First-principles data

At the HSE06 on r2SCAN geometries level, the O atom (of those within 4 Å) whose 1s level changes most at an O vacancy holding one H (charge -1; with two electrons trapped on metals) in amorphous indium zinc oxide with an atomic In:Zn ratio of 1:1 (remark: such values missed their lab check; a learned potential made the glass; most sites may ionize in a larger cell; some sites aren't minima in HSE06; most sites are probably less stable than at charge +1) shows a mean abs(C_Q) of ¹⁷O over 5 sites of 3.16 MHz, a smallest magnitude of C_Q = e²qQ/h for ¹⁷O among 5 sites of 2.76 MHz, a largest absolute ¹⁷O NQCC (C_Q) of 5 oxygen sites of 3.49 MHz and a SD (1σ) of abs(C_Q) for ¹⁷O over 5 sites of 0.33 MHz.

According to HSE06 on r2SCAN geometries, the O atom (of those within 4 Å) whose 1s level changes most at an O vacancy (charge 0) in amorphous In-Ga oxide (In:Ga = 2:1) (remark: such values missed their lab check; a learned potential made the glass; some sites may ionize in a larger cell; some sites include a lasting rearrangement of the glass) has a mean abs(C_Q) of ¹⁷O over 6 sites of 4.40 MHz, a smallest magnitude of C_Q = e²qQ/h for ¹⁷O among 6 sites of 2.30 MHz, a largest absolute ¹⁷O NQCC (C_Q) of 6 oxygen sites of 5.64 MHz and a SD (1σ) of abs(C_Q) for ¹⁷O over 6 sites of 1.22 MHz.

At the LAK on r2SCAN geometries level, a hydroxyl's O at interstitial H (charge -1; with two electrons trapped on metals) in non-crystalline InGaZnO₄ formed by cooling at 3 kelvin per picosecond (remark: such values missed their lab check; a learned potential made the glass; some sites may ionize in a larger cell; some sites aren't minima in HSE06; most sites include a lasting rearrangement of the glass; most sites are probably less stable than at charge +1) shows a mean abs(C_Q) of ¹⁷O over 28 sites of 5.71 MHz, a smallest magnitude of C_Q = e²qQ/h for ¹⁷O among 28 sites of 3.33 MHz, a largest absolute ¹⁷O NQCC (C_Q) of 28 oxygen sites of 7.85 MHz, a SD (1σ) of abs(C_Q) for ¹⁷O over 28 sites of 1.12 MHz, a ¹⁷O C_Q magnitude (mean of the 3 sites with 1 Ga and 1 Zn neighbors) of 6.31 MHz and a ¹⁷O C_Q magnitude (mean of the 3 sites with 2 In and 1 Zn neighbors) of 4.77 MHz.

At the LAK on r2SCAN geometries level, the O atom (of those within 4 Å) whose 1s level changes most at an O vacancy holding two H (charge 0) in amorphous indium gallium zinc oxide with an atomic ratio of In:Ga:Zn = 1:3:6 (remark: such values missed their lab check; a learned potential made the glass; some sites include a lasting rearrangement of the glass) shows a mean abs(C_Q) of ¹⁷O over 4 sites of 3.16 MHz, a smallest magnitude of C_Q = e²qQ/h for ¹⁷O among 4 sites of 2.44 MHz, a largest absolute ¹⁷O NQCC (C_Q) of 4 oxygen sites of 4.14 MHz and a SD (1σ) of abs(C_Q) for ¹⁷O over 4 sites of 0.74 MHz.

At the HSE06 on r2SCAN geometries level, the O atom (of those within 4 Å) whose 1s level changes most at interstitial H (charge -1) in amorphous indium gallium zinc oxide with an atomic ratio of In:Ga:Zn = 2:1:2 (remark: such values missed their lab check; a learned potential made the glass; some sites aren't minima in HSE06; some sites include a lasting rearrangement of the glass; most sites probably have a lower form) shows a ¹⁷O C_Q magnitude (mean of the 3 sites with 1 In and 3 Zn neighbors) of 3.03 MHz.

At the HSE06 on r2SCAN geometries level, a hydroxyl's O at interstitial H (charge -1; with two electrons trapped on metals) in amorphous indium gallium oxide with an atomic In:Ga ratio of 1:1 (remark: such values missed their lab check; a learned potential made the glass; some sites may ionize in a larger cell; some sites aren't minima in HSE06; most sites include a lasting rearrangement of the glass; most sites are probably less stable than at charge +1) shows a ¹⁷O C_Q magnitude (mean of the 3 sites with 1 In and 1 Ga neighbors) of 6.32 MHz and a ¹⁷O C_Q magnitude (mean of the 3 sites with 1 In and 2 Ga neighbors) of 4.68 MHz.

According to r²SCAN, the O atom (of those within 4 Å) whose 1s level changes most at an O vacancy (charge 0) in amorphous gallium zinc oxide with an atomic Ga:Zn ratio of 1:5 (remark: such values missed their lab check; a learned potential made the glass) has a mean abs(C_Q) of ¹⁷O over 8 sites of 3.55 MHz, a smallest magnitude of C_Q = e²qQ/h for ¹⁷O among 8 sites of 2.12 MHz, a largest absolute ¹⁷O NQCC (C_Q) of 8 oxygen sites of 4.55 MHz and a SD (1σ) of abs(C_Q) for ¹⁷O over 8 sites of 0.75 MHz.

At the LAK on r2SCAN geometries level, a hydroxyl's O at interstitial H (charge +1) in amorphous indium gallium zinc oxide with an atomic ratio of In:Ga:Zn = 1:2:1 (remark: such values missed their lab check; a learned potential made the glass; some sites include a lasting rearrangement of the glass) shows a mean abs(C_Q) of ¹⁷O over 15 sites of 6.18 MHz, a smallest magnitude of C_Q = e²qQ/h for ¹⁷O among 15 sites of 5.12 MHz, a largest absolute ¹⁷O NQCC (C_Q) of 15 oxygen sites of 7.33 MHz and a SD (1σ) of abs(C_Q) for ¹⁷O over 15 sites of 0.65 MHz.

At the LAK on r2SCAN geometries level, the O atom (of those within 4 Å) whose 1s level changes most at an O vacancy holding one H (charge -1; with two electrons trapped on metals) in amorphous indium gallium zinc oxide with an atomic ratio of In:Ga:Zn = 2:1:3 (remark: such values missed their lab check; a learned potential made the glass; some sites may ionize in a larger cell; some sites include a lasting rearrangement of the glass; most sites are probably less stable than at charge +1) shows a mean abs(C_Q) of ¹⁷O over 6 sites of 3.34 MHz, a smallest magnitude of C_Q = e²qQ/h for ¹⁷O among 6 sites of 2.10 MHz, a largest absolute ¹⁷O NQCC (C_Q) of 6 oxygen sites of 4.77 MHz and a SD (1σ) of abs(C_Q) for ¹⁷O over 6 sites of 1.07 MHz.

According to r²SCAN, the O atom (of those within 4 Å) whose 1s level changes most at an O vacancy (charge 0) in amorphous indium zinc oxide with an atomic In:Zn ratio of 1:3 (remark: such values missed their lab check; a learned potential made the glass; most sites may ionize in a larger cell; some sites aren't minima in HSE06; some sites include a lasting rearrangement of the glass) has a mean abs(C_Q) of ¹⁷O over 16 sites of 2.50 MHz, a smallest magnitude of C_Q = e²qQ/h for ¹⁷O among 16 sites of 0.86 MHz, a largest absolute ¹⁷O NQCC (C_Q) of 16 oxygen sites of 4.23 MHz, a SD (1σ) of abs(C_Q) for ¹⁷O over 16 sites of 0.80 MHz, a ¹⁷O C_Q magnitude (mean of the 3 sites with 3 In and 1 Zn neighbors) of 2.47 MHz and a ¹⁷O C_Q magnitude (mean of the 8 sites with 1 In and 3 Zn neighbors) of 2.37 MHz.

According to HSE06 on r2SCAN geometries, the O atom (of those within 4 Å) whose 1s level changes most at interstitial H (charge -1) in amorphous In-Ga-Zn oxide (In:Ga:Zn = 3:1:2) (remark: such values missed their lab check; a learned potential made the glass; some sites aren't minima in HSE06; some sites include a lasting rearrangement of the glass; most sites probably have a lower form) has a mean abs(C_Q) of ¹⁷O over 22 sites of 4.13 MHz, a smallest magnitude of C_Q = e²qQ/h for ¹⁷O among 22 sites of 1.50 MHz, a largest absolute ¹⁷O NQCC (C_Q) of 22 oxygen sites of 6.56 MHz, a SD (1σ) of abs(C_Q) for ¹⁷O over 22 sites of 1.24 MHz, a ¹⁷O C_Q magnitude (mean of the 7 sites with 2 In and 1 Ga neighbors) of 4.67 MHz and a ¹⁷O C_Q magnitude (mean of the 4 sites with 2 In and 1 Zn neighbors) of 5.20 MHz.

At the LAK on r2SCAN geometries level, a hydroxyl's O at an O vacancy holding two H (charge +2) in amorphous indium gallium zinc oxide with an atomic ratio of In:Ga:Zn = 1:1:2 (remark: such values missed their lab check; a learned potential made the glass; some sites include a lasting rearrangement of the glass) shows a mean abs(C_Q) of ¹⁷O over 5 sites of 5.42 MHz, a smallest magnitude of C_Q = e²qQ/h for ¹⁷O among 5 sites of 4.22 MHz, a largest absolute ¹⁷O NQCC (C_Q) of 5 oxygen sites of 6.57 MHz and a SD (1σ) of abs(C_Q) for ¹⁷O over 5 sites of 0.87 MHz.

At the LAK on r2SCAN geometries level, the O atom (of those within 4 Å) whose 1s level changes most at an O vacancy (charge +2) in amorphous gallium zinc oxide with an atomic Ga:Zn ratio of 2:1 (remark: such values missed their lab check; a learned potential made the glass; some sites include a lasting rearrangement of the glass) shows a mean abs(C_Q) of ¹⁷O over 6 sites of 4.45 MHz, a smallest magnitude of C_Q = e²qQ/h for ¹⁷O among 6 sites of 3.06 MHz, a largest absolute ¹⁷O NQCC (C_Q) of 6 oxygen sites of 5.60 MHz and a SD (1σ) of abs(C_Q) for ¹⁷O over 6 sites of 1.06 MHz.

At the r²SCAN level, the O atom (of those within 4 Å) whose 1s level changes most at an O vacancy holding two H (charge 0) in amorphous In-Ga-Zn oxide (In:Ga:Zn = 10:1:1) (remark: such values missed their lab check; a learned potential made the glass) shows a mean abs(C_Q) of ¹⁷O over 4 sites of 3.51 MHz, a smallest magnitude of C_Q = e²qQ/h for ¹⁷O among 4 sites of 1.94 MHz, a largest absolute ¹⁷O NQCC (C_Q) of 4 oxygen sites of 6.25 MHz and a SD (1σ) of abs(C_Q) for ¹⁷O over 4 sites of 2.03 MHz.

According to LAK on r2SCAN geometries, the O atom (of those within 4 Å) whose 1s level changes most at interstitial H (charge -1) in amorphous gallium zinc oxide with an atomic Ga:Zn ratio of 1:1 (remark: such values missed their lab check; a learned potential made the glass; some sites include a lasting rearrangement of the glass; most sites probably have a lower form) has a mean abs(C_Q) of ¹⁷O over 8 sites of 3.85 MHz, a smallest magnitude of C_Q = e²qQ/h for ¹⁷O among 8 sites of 1.86 MHz, a largest absolute ¹⁷O NQCC (C_Q) of 8 oxygen sites of 5.09 MHz and a SD (1σ) of abs(C_Q) for ¹⁷O over 8 sites of 0.96 MHz.

At the HSE06 on r2SCAN geometries level, the O atom (of those within 4 Å) whose 1s level changes most at an O vacancy (charge 0) in amorphous indium gallium oxide with an atomic In:Ga ratio of 1:5 (remark: such values missed their lab check; a learned potential made the glass; some sites include a lasting rearrangement of the glass) shows a mean abs(C_Q) of ¹⁷O over 8 sites of 5.17 MHz, a smallest magnitude of C_Q = e²qQ/h for ¹⁷O among 8 sites of 3.28 MHz, a largest absolute ¹⁷O NQCC (C_Q) of 8 oxygen sites of 6.73 MHz, a SD (1σ) of abs(C_Q) for ¹⁷O over 8 sites of 1.02 MHz, a size of the quadrupole coupling C_Q of ¹⁷O (mean over the 4 sites where it's bonded to 3 Ga) of 5.44 MHz and a ¹⁷O C_Q magnitude (mean of the 3 sites with 1 In and 2 Ga neighbors) of 5.45 MHz.

At the HSE06 on r2SCAN geometries level, the O atom (of those within 4 Å) whose 1s level changes most at an O vacancy (charge +2) in amorphous indium gallium zinc oxide with an atomic ratio of In:Ga:Zn = 3:1:1 (remark: such values missed their lab check; a learned potential made the glass; some sites aren't minima in HSE06; some sites include a lasting rearrangement of the glass) shows a mean abs(C_Q) of ¹⁷O over 16 sites of 4.09 MHz, a smallest magnitude of C_Q = e²qQ/h for ¹⁷O among 16 sites of 1.26 MHz, a largest absolute ¹⁷O NQCC (C_Q) of 16 oxygen sites of 7.18 MHz, a SD (1σ) of abs(C_Q) for ¹⁷O over 16 sites of 1.74 MHz, a ¹⁷O C_Q magnitude (mean of the 3 sites with 2 In and 1 Ga neighbors) of 5.87 MHz and a size of the quadrupole coupling C_Q of ¹⁷O (mean over the 3 sites where it's bonded to 3 In) of 6.00 MHz.

According to r²SCAN, a hydroxyl's O at interstitial H (charge +1) in amorphous indium gallium zinc oxide with an atomic ratio of In:Ga:Zn = 1:1:4 (remark: such values missed their lab check; a learned potential made the glass; some sites include a lasting rearrangement of the glass) has a mean abs(C_Q) of ¹⁷O over 15 sites of 5.01 MHz, a smallest magnitude of C_Q = e²qQ/h for ¹⁷O among 15 sites of 3.76 MHz, a largest absolute ¹⁷O NQCC (C_Q) of 15 oxygen sites of 7.27 MHz, a SD (1σ) of abs(C_Q) for ¹⁷O over 15 sites of 0.89 MHz, a ¹⁷O C_Q magnitude (mean of the 3 sites with 1 Ga and 2 Zn neighbors) of 5.02 MHz and a ¹⁷O C_Q magnitude (mean of the 4 sites with 1 In and 2 Zn neighbors) of 4.58 MHz.

According to HSE06 on r2SCAN geometries, the O atom (of those within 4 Å) whose 1s level changes most at an O vacancy holding one H (charge +1) in amorphous indium zinc oxide with an atomic In:Zn ratio of 1:2 (remark: such values missed their lab check; a learned potential made the glass; some sites include a lasting rearrangement of the glass) has a mean abs(C_Q) of ¹⁷O over 6 sites of 4.27 MHz, a smallest magnitude of C_Q = e²qQ/h for ¹⁷O among 6 sites of 2.13 MHz, a largest absolute ¹⁷O NQCC (C_Q) of 6 oxygen sites of 5.90 MHz and a SD (1σ) of abs(C_Q) for ¹⁷O over 6 sites of 1.71 MHz.

According to LAK on r2SCAN geometries, a hydroxyl's O at interstitial H (charge +1) in amorphous indium zinc oxide with an atomic In:Zn ratio of 5:1 (remark: such values missed their lab check; a learned potential made the glass) has a mean abs(C_Q) of ¹⁷O over 8 sites of 5.16 MHz, a smallest magnitude of C_Q = e²qQ/h for ¹⁷O among 8 sites of 4.54 MHz, a largest absolute ¹⁷O NQCC (C_Q) of 8 oxygen sites of 6.79 MHz and a SD (1σ) of abs(C_Q) for ¹⁷O over 8 sites of 0.84 MHz.

According to HSE06 on r2SCAN geometries, a hydroxyl's O at interstitial H (charge +1) in amorphous In-Zn oxide (In:Zn = 1:5) (remark: such values missed their lab check; a learned potential made the glass; most sites include a lasting rearrangement of the glass) has a mean abs(C_Q) of ¹⁷O over 8 sites of 5.80 MHz, a smallest magnitude of C_Q = e²qQ/h for ¹⁷O among 8 sites of 3.23 MHz, a largest absolute ¹⁷O NQCC (C_Q) of 8 oxygen sites of 6.94 MHz and a SD (1σ) of abs(C_Q) for ¹⁷O over 8 sites of 1.25 MHz.

According to r²SCAN, the O atom (of those within 4 Å) whose 1s level changes most at an O vacancy holding one H (charge -1; with two electrons trapped on metals) in amorphous indium gallium zinc oxide with an atomic ratio of In:Ga:Zn = 2:3:1 (remark: such values missed their lab check; a learned potential made the glass; most sites may ionize in a larger cell; some sites include a lasting rearrangement of the glass; most sites are probably less stable than at charge +1) has a mean abs(C_Q) of ¹⁷O over 6 sites of 4.35 MHz, a smallest magnitude of C_Q = e²qQ/h for ¹⁷O among 6 sites of 2.92 MHz, a largest absolute ¹⁷O NQCC (C_Q) of 6 oxygen sites of 5.77 MHz and a SD (1σ) of abs(C_Q) for ¹⁷O over 6 sites of 1.20 MHz.

At the LAK on r2SCAN geometries level, the O atom (of those within 4 Å) whose 1s level changes most at an O vacancy holding one H (charge -1; with two electrons trapped on metals) in amorphous In-Ga oxide (In:Ga = 3:1) (remark: such values missed their lab check; a learned potential made the glass; most sites may ionize in a larger cell; some sites include a lasting rearrangement of the glass; most sites are probably less stable than at charge +1) shows a mean abs(C_Q) of ¹⁷O over 9 sites of 3.79 MHz, a smallest magnitude of C_Q = e²qQ/h for ¹⁷O among 9 sites of 2.15 MHz, a largest absolute ¹⁷O NQCC (C_Q) of 9 oxygen sites of 5.25 MHz, a SD (1σ) of abs(C_Q) for ¹⁷O over 9 sites of 1.09 MHz, a ¹⁷O C_Q magnitude (mean of the 4 sites with 2 In and 1 Ga neighbors) of 4.12 MHz and a size of the quadrupole coupling C_Q of ¹⁷O (mean over the 4 sites where it's bonded to 3 In) of 3.87 MHz.

According to LAK on r2SCAN geometries, the O atom (of those within 4 Å) whose 1s level changes most at an O vacancy holding one H (charge +1) in amorphous In-Ga oxide (In:Ga = 1:2) (remark: such values missed their lab check; a learned potential made the glass; some sites include a lasting rearrangement of the glass) has a mean abs(C_Q) of ¹⁷O over 6 sites of 5.12 MHz, a smallest magnitude of C_Q = e²qQ/h for ¹⁷O among 6 sites of 3.17 MHz, a largest absolute ¹⁷O NQCC (C_Q) of 6 oxygen sites of 6.39 MHz and a SD (1σ) of abs(C_Q) for ¹⁷O over 6 sites of 1.12 MHz.

At the LAK on r2SCAN geometries level, the O atom (of those within 4 Å) whose 1s level changes most at interstitial H (charge -1) in amorphous indium gallium zinc oxide with an atomic ratio of In:Ga:Zn = 5:1:6 (remark: such values missed their lab check; a learned potential made the glass; some sites include a lasting rearrangement of the glass; most sites probably have a lower form) shows a mean abs(C_Q) of ¹⁷O over 16 sites of 2.88 MHz, a smallest magnitude of C_Q = e²qQ/h for ¹⁷O among 16 sites of 1.14 MHz, a largest absolute ¹⁷O NQCC (C_Q) of 16 oxygen sites of 5.09 MHz, a SD (1σ) of abs(C_Q) for ¹⁷O over 16 sites of 1.20 MHz, a ¹⁷O C_Q magnitude (mean of the 3 sites with 2 In and 2 Zn neighbors) of 2.55 MHz and a ¹⁷O C_Q magnitude (mean of the 3 sites with 1 In and 3 Zn neighbors) of 2.71 MHz.

At the LAK on r2SCAN geometries level, a hydroxyl's O at an O vacancy holding two H (charge +2) in amorphous indium gallium zinc oxide with an atomic ratio of In:Ga:Zn = 5:1:3 (remark: such values missed their lab check; a learned potential made the glass; some sites include a lasting rearrangement of the glass) shows a mean abs(C_Q) of ¹⁷O over 4 sites of 5.32 MHz, a smallest magnitude of C_Q = e²qQ/h for ¹⁷O among 4 sites of 4.74 MHz, a largest absolute ¹⁷O NQCC (C_Q) of 4 oxygen sites of 6.24 MHz and a SD (1σ) of abs(C_Q) for ¹⁷O over 4 sites of 0.72 MHz.

According to LAK on r2SCAN geometries, the O atom (of those within 4 Å) whose 1s level changes most at an O vacancy holding two H (charge 0) in amorphous indium gallium zinc oxide with an atomic ratio of In:Ga:Zn = 4:1:1 (remark: such values missed their lab check; a learned potential made the glass; some sites include a lasting rearrangement of the glass) has a mean abs(C_Q) of ¹⁷O over 4 sites of 3.46 MHz, a smallest magnitude of C_Q = e²qQ/h for ¹⁷O among 4 sites of 2.48 MHz, a largest absolute ¹⁷O NQCC (C_Q) of 4 oxygen sites of 4.02 MHz and a SD (1σ) of abs(C_Q) for ¹⁷O over 4 sites of 0.73 MHz.

According to r²SCAN, the O atom (of those within 4 Å) whose 1s level changes most at interstitial H (charge -1) in amorphous indium zinc oxide with an atomic In:Zn ratio of 2:1 (remark: such values missed their lab check; a learned potential made the glass; some sites aren't minima in HSE06; most sites probably have a lower form) has a mean abs(C_Q) of ¹⁷O over 8 sites of 3.53 MHz, a smallest magnitude of C_Q = e²qQ/h for ¹⁷O among 8 sites of 1.40 MHz, a largest absolute ¹⁷O NQCC (C_Q) of 8 oxygen sites of 5.31 MHz and a SD (1σ) of abs(C_Q) for ¹⁷O over 8 sites of 1.44 MHz.

According to r²SCAN, a hydroxyl's O at interstitial H (charge -1; with two electrons trapped on metals) in amorphous gallium zinc oxide with an atomic Ga:Zn ratio of 5:1 (remark: such values missed their lab check; a learned potential made the glass; some sites may ionize in a larger cell; some sites include a lasting rearrangement of the glass; most sites are probably less stable than at charge +1) has a mean abs(C_Q) of ¹⁷O over 8 sites of 7.05 MHz, a smallest magnitude of C_Q = e²qQ/h for ¹⁷O among 8 sites of 6.25 MHz, a largest absolute ¹⁷O NQCC (C_Q) of 8 oxygen sites of 7.92 MHz, a SD (1σ) of abs(C_Q) for ¹⁷O over 8 sites of 0.61 MHz, a size of the quadrupole coupling C_Q of ¹⁷O (mean over the 4 sites where it's bonded to 2 Ga) of 6.91 MHz and a ¹⁷O C_Q magnitude (mean of the 3 sites with 1 Ga and 1 Zn neighbors) of 7.29 MHz.

According to HSE06 on r2SCAN geometries, the O atom (of those within 4 Å) whose 1s level changes most at an O vacancy (charge 0) in non-crystalline Ga₂O₃ (remark: such values missed their lab check; a learned potential made the glass; some sites include a lasting rearrangement of the glass) has a mean abs(C_Q) of ¹⁷O over 17 sites of 5.52 MHz, a smallest magnitude of C_Q = e²qQ/h for ¹⁷O among 17 sites of 3.40 MHz, a largest absolute ¹⁷O NQCC (C_Q) of 17 oxygen sites of 7.45 MHz, a SD (1σ) of abs(C_Q) for ¹⁷O over 17 sites of 1.07 MHz, a size of the quadrupole coupling C_Q of ¹⁷O (mean over the 12 sites where it's bonded to 3 Ga) of 6.03 MHz and a size of the quadrupole coupling C_Q of ¹⁷O (mean over the 3 sites where it's bonded to 4 Ga) of 3.76 MHz.